Simulation summary

Nb (niobium) [Im-3m, No. 229], O$_\text{i}$ migration, at the highest saddle for diffusion in three dimensions, O next to 4 Nb | r²SCAN | nearest O–Nb separation: 2.06 Å | O offset from the nearest ideal Nb position: 1.86 Å | jump length λ of the oxygen atom: 1.66 Å